Calculated properties

Re incorporated on the Ge sublattice in zinc-blende GeSi (ordered model, charge -1, no free-carrier scattering, 1e20 defects/cm³) was studied in r2SCAN + T-matrix and Boltzmann transport (remark: this method missed its lab check on dopants that give free carriers; the real, disordered material conducts heat much less well), where its average defect scattering rate of 0.5 THz phonons from mass contrast alone equals 0.025 ns⁻¹, its average defect scattering rate of 1 THz phonons from mass contrast alone equals 0.53 ns⁻¹, its average defect scattering rate of 1.5 THz phonons from mass contrast alone equals 4.8 ns⁻¹, its average defect scattering rate of 2 THz phonons from mass contrast alone equals 58 ns⁻¹, its average defect scattering rate of 3 THz phonons from mass contrast alone equals 56 ns⁻¹ and its average defect scattering rate of 4 THz phonons from mass contrast alone equals 36 ns⁻¹.
Within PBEsol (partly with r2SCAN force constants) + T-matrix and Boltzmann transport, Li incorporated on the Ga sublattice in GaAs (charge -2, no free-carrier scattering, 1e20 defects/cm³) (remark: the same calculation in r2SCAN missed its lab check on dopants that give free carriers; the change in the bonds probably reaches beyond the atoms calculated; from a small supercell, whose images affect the defect strongly) is found to have an average defect scattering rate of 0.5 THz phonons from mass contrast alone of 0.011 ns⁻¹, an average defect scattering rate of 1 THz phonons from mass contrast alone of 0.19 ns⁻¹, an average defect scattering rate of 1.5 THz phonons from mass contrast alone of 1.3 ns⁻¹, an average defect scattering rate of 2 THz phonons from mass contrast alone of 6.9 ns⁻¹, an average defect scattering rate of 3 THz phonons from mass contrast alone of 40 ns⁻¹ and an average defect scattering rate of 4 THz phonons from mass contrast alone of 10 ns⁻¹.
Al incorporated on the Ga sublattice in monoclinic Ga$_{2}$O$_{3}$ (tetrahedral Ga site, neutral, 1e20 defects/cm³) was studied in HSE06 (partly with r2SCAN force constants) + T-matrix and Boltzmann transport (remark: the same calculation in r2SCAN missed its lab check), where its average defect scattering rate of 1.5 THz phonons from mass contrast alone equals 0.14 ns⁻¹, its average defect scattering rate of 2 THz phonons from mass contrast alone equals 0.52 ns⁻¹, its average defect scattering rate of 3 THz phonons from mass contrast alone equals 2.2 ns⁻¹, its average defect scattering rate of 4 THz phonons from mass contrast alone equals 10 ns⁻¹ and its average defect scattering rate of 6 THz phonons from mass contrast alone equals 38 ns⁻¹.
P on Mg's site in MgO (space group Fm-3m) (charge +1, no free-carrier scattering, 1e20 defects/cm³) was studied in HSE06 (partly with r2SCAN force constants) + T-matrix and Boltzmann transport (remark: the same calculation in r2SCAN missed its lab check on dopants that give free carriers), where its average defect scattering rate of 2 THz phonons from mass contrast alone equals 0.0072 ns⁻¹, its average defect scattering rate of 3 THz phonons from mass contrast alone equals 0.041 ns⁻¹, its average defect scattering rate of 4 THz phonons from mass contrast alone equals 0.16 ns⁻¹, its average defect scattering rate of 6 THz phonons from mass contrast alone equals 1.5 ns⁻¹, its average defect scattering rate of 8 THz phonons from mass contrast alone equals 15 ns⁻¹ and its average defect scattering rate of 12 THz phonons from mass contrast alone equals 5.0 ns⁻¹.
Y incorporated on the C sublattice in 4H-SiC (4H polytype, quasi-cubic (k) C site, charge +2, 1 unpaired electron, Y relaxed off the site, no free-carrier scattering, 1e20 defects/cm³) was studied in PBEsol (partly with r2SCAN force constants) + T-matrix and Boltzmann transport (remark: the same calculation in r2SCAN missed its lab check on dopants that give free carriers; leaves out scattering by the defect's spin or reorientation; from a small supercell, whose images affect the defect strongly), where its average defect scattering rate of 2 THz phonons from mass contrast alone equals 0.76 ns⁻¹, its average defect scattering rate of 3 THz phonons from mass contrast alone equals 5.4 ns⁻¹, its average defect scattering rate of 4 THz phonons from mass contrast alone equals 32 ns⁻¹, its average defect scattering rate of 6 THz phonons from mass contrast alone equals 310 ns⁻¹, its average defect scattering rate of 8 THz phonons from mass contrast alone equals 79 ns⁻¹ and its average defect scattering rate of 12 THz phonons from mass contrast alone equals 71 ns⁻¹.
Within PBEsol (partly with r2SCAN force constants) + T-matrix and Boltzmann transport, Br incorporated on the O sublattice in α-Al$_{2}$O$_{3}$ (space group R-3c) (charge +1, no free-carrier scattering, 1e20 defects/cm³) (remark: the same calculation in r2SCAN missed its lab check on dopants that give free carriers) is found to have an average defect scattering rate of 2 THz phonons from mass contrast alone of 0.55 ns⁻¹, an average defect scattering rate of 3 THz phonons from mass contrast alone of 4.0 ns⁻¹, an average defect scattering rate of 4 THz phonons from mass contrast alone of 27 ns⁻¹, an average defect scattering rate of 6 THz phonons from mass contrast alone of 130 ns⁻¹, an average defect scattering rate of 8 THz phonons from mass contrast alone of 63 ns⁻¹ and an average defect scattering rate of 12 THz phonons from mass contrast alone of 30 ns⁻¹.
B at a substitutional site in Si (charge -1, no free-carrier scattering, 1e20 defects/cm³) was studied in PBEsol (partly with r2SCAN force constants) + T-matrix and Boltzmann transport (remark: the same calculation in r2SCAN missed its lab check on dopants that give free carriers), where its average defect scattering rate of 1 THz phonons from mass contrast alone equals 0.012 ns⁻¹, its average defect scattering rate of 1.5 THz phonons from mass contrast alone equals 0.062 ns⁻¹, its average defect scattering rate of 2 THz phonons from mass contrast alone equals 0.21 ns⁻¹, its average defect scattering rate of 3 THz phonons from mass contrast alone equals 2.0 ns⁻¹, its average defect scattering rate of 4 THz phonons from mass contrast alone equals 10 ns⁻¹ and its average defect scattering rate of 6 THz phonons from mass contrast alone equals 34 ns⁻¹.
Ga on Al's site in wurtzite AlN (space group P63mc) (neutral, 1e20 defects/cm³) was studied in HSE06 (partly with r2SCAN force constants) + T-matrix and Boltzmann transport (remark: the same calculation in r2SCAN missed its lab check), where its average defect scattering rate of 2 THz phonons from mass contrast alone equals 0.34 ns⁻¹, its average defect scattering rate of 3 THz phonons from mass contrast alone equals 2.2 ns⁻¹, its average defect scattering rate of 4 THz phonons from mass contrast alone equals 11 ns⁻¹, its average defect scattering rate of 6 THz phonons from mass contrast alone equals 150 ns⁻¹, its average defect scattering rate of 8 THz phonons from mass contrast alone equals 59 ns⁻¹ and its average defect scattering rate of 12 THz phonons from mass contrast alone equals 53 ns⁻¹.
Si on B's site in BN (space group F-43m) (charge +1, no free-carrier scattering, 1e20 defects/cm³) was studied in HSE06 (partly with r2SCAN force constants) + T-matrix and Boltzmann transport (remark: the same calculation in r2SCAN missed its lab check on dopants that give free carriers), where its average defect scattering rate of 3 THz phonons from mass contrast alone equals 0.043 ns⁻¹, its average defect scattering rate of 4 THz phonons from mass contrast alone equals 0.15 ns⁻¹, its average defect scattering rate of 6 THz phonons from mass contrast alone equals 0.93 ns⁻¹, its average defect scattering rate of 8 THz phonons from mass contrast alone equals 4.2 ns⁻¹, its average defect scattering rate of 12 THz phonons from mass contrast alone equals 64 ns⁻¹ and its average defect scattering rate of 16 THz phonons from mass contrast alone equals 82 ns⁻¹.
Cu incorporated on the Al sublattice in AlSb (charge -2, no free-carrier scattering, 1e20 defects/cm³) was studied in HSE06 (partly with r2SCAN force constants) + T-matrix and Boltzmann transport (remark: the same calculation in r2SCAN missed its lab check on dopants that give free carriers), where its average defect scattering rate of 0.5 THz phonons from mass contrast alone equals 0.0058 ns⁻¹, its average defect scattering rate of 1 THz phonons from mass contrast alone equals 0.13 ns⁻¹, its average defect scattering rate of 1.5 THz phonons from mass contrast alone equals 1.6 ns⁻¹, its average defect scattering rate of 2 THz phonons from mass contrast alone equals 7.7 ns⁻¹ and its average defect scattering rate of 3 THz phonons from mass contrast alone equals 5.2 ns⁻¹.
Within HSE06 (partly with r2SCAN force constants) + T-matrix and Boltzmann transport, Al incorporated on the Zn sublattice in ZnInGaO$_{4}$ (space group R3m) (ordered model, charge +1, no free-carrier scattering, 1e20 defects/cm³) (remark: the same calculation in r2SCAN missed its lab check on dopants that give free carriers; the real, disordered material conducts heat much less well) is found to have an average defect scattering rate of 0.5 THz phonons from mass contrast alone of 0.0016 ns⁻¹, an average defect scattering rate of 1 THz phonons from mass contrast alone of 0.026 ns⁻¹, an average defect scattering rate of 1.5 THz phonons from mass contrast alone of 0.13 ns⁻¹, an average defect scattering rate of 2 THz phonons from mass contrast alone of 0.47 ns⁻¹, an average defect scattering rate of 3 THz phonons from mass contrast alone of 5.3 ns⁻¹ and an average defect scattering rate of 4 THz phonons from mass contrast alone of 17 ns⁻¹.
Er incorporated on the In sublattice in c-In$_{2}$O$_{3}$ (C2-symmetric In site, neutral, 1e20 defects/cm³) was studied in r2SCAN + T-matrix and Boltzmann transport (remark: this method missed its lab check), where its average defect scattering rate of 0.5 THz phonons from mass contrast alone equals 0.0033 ns⁻¹, its average defect scattering rate of 1 THz phonons from mass contrast alone equals 0.057 ns⁻¹, its average defect scattering rate of 1.5 THz phonons from mass contrast alone equals 0.34 ns⁻¹, its average defect scattering rate of 2 THz phonons from mass contrast alone equals 1.5 ns⁻¹, its average defect scattering rate of 3 THz phonons from mass contrast alone equals 12 ns⁻¹ and its average defect scattering rate of 4 THz phonons from mass contrast alone equals 17 ns⁻¹.
Within PBEsol (partly with r2SCAN force constants) + T-matrix and Boltzmann transport, W incorporated on the Ga sublattice in GaP (charge -1, no free-carrier scattering, 1e20 defects/cm³) (remark: the same calculation in r2SCAN missed its lab check on dopants that give free carriers; from a small supercell, whose images affect the defect strongly) is found to have an average defect scattering rate of 0.5 THz phonons from mass contrast alone of 0.032 ns⁻¹, an average defect scattering rate of 1 THz phonons from mass contrast alone of 0.78 ns⁻¹, an average defect scattering rate of 1.5 THz phonons from mass contrast alone of 11 ns⁻¹, an average defect scattering rate of 2 THz phonons from mass contrast alone of 130 ns⁻¹ and an average defect scattering rate of 3 THz phonons from mass contrast alone of 27 ns⁻¹.
Y incorporated on the Zn sublattice in ZnO (charge +1, no free-carrier scattering, 1e20 defects/cm³) was studied in HSE06 (partly with r2SCAN force constants) + T-matrix and Boltzmann transport (remark: the same calculation in r2SCAN missed its lab check on dopants that give free carriers; the longest shear waves are probably too slow), where its average defect scattering rate of 0.5 THz phonons from mass contrast alone equals 0.0014 ns⁻¹ and its average defect scattering rate of 1 THz phonons from mass contrast alone equals 0.023 ns⁻¹.
Sn on Ge's site in rutile GeO2 (space group P42/mnm) (neutral, 1e20 defects/cm³) was studied in r2SCAN + T-matrix and Boltzmann transport (remark: this method missed its lab check), where its average defect scattering rate of 1.5 THz phonons from mass contrast alone equals 0.070 ns⁻¹, its average defect scattering rate of 2 THz phonons from mass contrast alone equals 0.24 ns⁻¹, its average defect scattering rate of 3 THz phonons from mass contrast alone equals 1.9 ns⁻¹, its average defect scattering rate of 4 THz phonons from mass contrast alone equals 15 ns⁻¹, its average defect scattering rate of 6 THz phonons from mass contrast alone equals 26 ns⁻¹ and its average defect scattering rate of 8 THz phonons from mass contrast alone equals 16 ns⁻¹.
Within PBEsol (partly with r2SCAN force constants) + T-matrix and Boltzmann transport, Si at a substitutional site in Ge (neutral, 1e20 defects/cm³) (remark: the same calculation in r2SCAN missed its lab check; the host's gap nearly or wholly closes in this functional) is found to have an average defect scattering rate of 0.5 THz phonons from mass contrast alone of 0.0052 ns⁻¹, an average defect scattering rate of 1 THz phonons from mass contrast alone of 0.089 ns⁻¹, an average defect scattering rate of 1.5 THz phonons from mass contrast alone of 0.64 ns⁻¹, an average defect scattering rate of 2 THz phonons from mass contrast alone of 4.1 ns⁻¹, an average defect scattering rate of 3 THz phonons from mass contrast alone of 19 ns⁻¹ and an average defect scattering rate of 4 THz phonons from mass contrast alone of 4.0 ns⁻¹.
Mg incorporated on the B sublattice in cubic BAs (charge -1, no free-carrier scattering, 1e20 defects/cm³) was studied in r2SCAN + T-matrix and Boltzmann transport (remark: this method missed its lab check on dopants that give free carriers), where its average defect scattering rate of 1.5 THz phonons from mass contrast alone equals 0.0074 ns⁻¹, its average defect scattering rate of 2 THz phonons from mass contrast alone equals 0.025 ns⁻¹, its average defect scattering rate of 3 THz phonons from mass contrast alone equals 0.15 ns⁻¹, its average defect scattering rate of 4 THz phonons from mass contrast alone equals 0.79 ns⁻¹, its average defect scattering rate of 6 THz phonons from mass contrast alone equals 1.9 ns⁻¹ and its average defect scattering rate of 8 THz phonons from mass contrast alone equals 0.47 ns⁻¹.
Ga on Al's site in zinc-blende AlAs (space group F-43m) (neutral, 1e20 defects/cm³) was studied in PBEsol (partly with r2SCAN force constants) + T-matrix and Boltzmann transport (remark: the same calculation in r2SCAN missed its lab check), where its average defect scattering rate of 0.5 THz phonons from mass contrast alone equals 0.0067 ns⁻¹, its average defect scattering rate of 1 THz phonons from mass contrast alone equals 0.14 ns⁻¹, its average defect scattering rate of 1.5 THz phonons from mass contrast alone equals 1.2 ns⁻¹, its average defect scattering rate of 2 THz phonons from mass contrast alone equals 11 ns⁻¹, its average defect scattering rate of 3 THz phonons from mass contrast alone equals 15 ns⁻¹ and its average defect scattering rate of 4 THz phonons from mass contrast alone equals 12 ns⁻¹.
Within r2SCAN + T-matrix and Boltzmann transport, Ga on In's site in wurtzite InN (space group P63mc) (neutral, 1e20 defects/cm³) (remark: this method missed its lab check) is found to have an average defect scattering rate of 0.5 THz phonons from mass contrast alone of 0.0031 ns⁻¹, an average defect scattering rate of 1 THz phonons from mass contrast alone of 0.049 ns⁻¹, an average defect scattering rate of 1.5 THz phonons from mass contrast alone of 0.25 ns⁻¹, an average defect scattering rate of 2 THz phonons from mass contrast alone of 0.84 ns⁻¹, an average defect scattering rate of 3 THz phonons from mass contrast alone of 9.1 ns⁻¹ and an average defect scattering rate of 4 THz phonons from mass contrast alone of 21 ns⁻¹.
Within HSE06 (partly with r2SCAN force constants) + T-matrix and Boltzmann transport, As on Hf's site in monoclinic HfO2 (space group P21/c) (charge -1, no free-carrier scattering, 1e20 defects/cm³) (remark: the same calculation in r2SCAN missed its lab check on dopants that give free carriers; the host's anharmonic force constants fit less well than usual) is found to have an average defect scattering rate of 1.5 THz phonons from mass contrast alone of 0.36 ns⁻¹, an average defect scattering rate of 2 THz phonons from mass contrast alone of 1.2 ns⁻¹, an average defect scattering rate of 3 THz phonons from mass contrast alone of 7.9 ns⁻¹, an average defect scattering rate of 4 THz phonons from mass contrast alone of 29 ns⁻¹, an average defect scattering rate of 6 THz phonons from mass contrast alone of 43 ns⁻¹ and an average defect scattering rate of 8 THz phonons from mass contrast alone of 43 ns⁻¹.
Ge incorporated on the B sublattice in zinc-blende BP (charge +1, no free-carrier scattering, 1e20 defects/cm³) was studied in PBEsol (partly with r2SCAN force constants) + T-matrix and Boltzmann transport (remark: the same calculation in r2SCAN missed its lab check on dopants that give free carriers; from a small supercell, whose images affect the defect strongly), where its average defect scattering rate of 1.5 THz phonons from mass contrast alone equals 0.17 ns⁻¹, its average defect scattering rate of 2 THz phonons from mass contrast alone equals 0.61 ns⁻¹, its average defect scattering rate of 3 THz phonons from mass contrast alone equals 4.6 ns⁻¹, its average defect scattering rate of 4 THz phonons from mass contrast alone equals 31 ns⁻¹, its average defect scattering rate of 6 THz phonons from mass contrast alone equals 180 ns⁻¹ and its average defect scattering rate of 8 THz phonons from mass contrast alone equals 74 ns⁻¹.
Within r2SCAN + T-matrix and Boltzmann transport, Fe incorporated on the In sublattice in InP (charge -1, 4 unpaired electrons, no free-carrier scattering, 1e20 defects/cm³) (remark: this method missed its lab check on dopants that give free carriers; leaves out scattering by the defect's spin or reorientation) is found to have an average defect scattering rate of 0.5 THz phonons from mass contrast alone of 0.013 ns⁻¹, an average defect scattering rate of 1 THz phonons from mass contrast alone of 0.26 ns⁻¹, an average defect scattering rate of 1.5 THz phonons from mass contrast alone of 2.0 ns⁻¹, an average defect scattering rate of 2 THz phonons from mass contrast alone of 12 ns⁻¹ and an average defect scattering rate of 3 THz phonons from mass contrast alone of 59 ns⁻¹.
Be incorporated on the Al sublattice in cubic AlP (charge -1, no free-carrier scattering, 1e20 defects/cm³) was studied in PBEsol (partly with r2SCAN force constants) + T-matrix and Boltzmann transport (remark: the same calculation in r2SCAN missed its lab check on dopants that give free carriers), where its average defect scattering rate of 1 THz phonons from mass contrast alone equals 0.018 ns⁻¹, its average defect scattering rate of 1.5 THz phonons from mass contrast alone equals 0.098 ns⁻¹, its average defect scattering rate of 2 THz phonons from mass contrast alone equals 0.35 ns⁻¹, its average defect scattering rate of 3 THz phonons from mass contrast alone equals 3.0 ns⁻¹, its average defect scattering rate of 4 THz phonons from mass contrast alone equals 15 ns⁻¹ and its average defect scattering rate of 6 THz phonons from mass contrast alone equals 59 ns⁻¹.
Within PBEsol (partly with r2SCAN force constants) + T-matrix and Boltzmann transport, Fe on Sn's site in rutile SnO2 (space group P42/mnm) (charge +1, 3 unpaired electrons, no free-carrier scattering, 1e20 defects/cm³) (remark: the same calculation in r2SCAN missed its lab check on dopants that give free carriers; leaves out scattering by the defect's spin or reorientation; the change in the bonds probably reaches beyond the atoms calculated; sensitive to a small gap between the defect's levels) is found to have an average defect scattering rate of 1.5 THz phonons from mass contrast alone of 0.25 ns⁻¹, an average defect scattering rate of 2 THz phonons from mass contrast alone of 0.89 ns⁻¹, an average defect scattering rate of 3 THz phonons from mass contrast alone of 6.9 ns⁻¹, an average defect scattering rate of 4 THz phonons from mass contrast alone of 27 ns⁻¹, an average defect scattering rate of 6 THz phonons from mass contrast alone of 30 ns⁻¹ and an average defect scattering rate of 8 THz phonons from mass contrast alone of 55 ns⁻¹.
Within r2SCAN + T-matrix and Boltzmann transport, Si at a substitutional site in cubic diamond (C) (neutral, 1e20 defects/cm³) (remark: this method missed its lab check) is found to have an average defect scattering rate of 4 THz phonons from mass contrast alone of 0.083 ns⁻¹, an average defect scattering rate of 6 THz phonons from mass contrast alone of 0.49 ns⁻¹, an average defect scattering rate of 8 THz phonons from mass contrast alone of 1.9 ns⁻¹, an average defect scattering rate of 12 THz phonons from mass contrast alone of 22 ns⁻¹, an average defect scattering rate of 16 THz phonons from mass contrast alone of 110 ns⁻¹ and an average defect scattering rate of 24 THz phonons from mass contrast alone of 58 ns⁻¹.
Within HSE06 (partly with r2SCAN force constants) + T-matrix and Boltzmann transport, H incorporated on the O sublattice in wurtzite BeO (charge +1, no free-carrier scattering, 1e20 defects/cm³) (remark: the same calculation in r2SCAN missed its lab check on dopants that give free carriers) is found to have an average defect scattering rate of 3 THz phonons from mass contrast alone of 0.12 ns⁻¹, an average defect scattering rate of 4 THz phonons from mass contrast alone of 0.35 ns⁻¹, an average defect scattering rate of 6 THz phonons from mass contrast alone of 1.5 ns⁻¹, an average defect scattering rate of 8 THz phonons from mass contrast alone of 4.2 ns⁻¹, an average defect scattering rate of 12 THz phonons from mass contrast alone of 25 ns⁻¹ and an average defect scattering rate of 16 THz phonons from mass contrast alone of 48 ns⁻¹.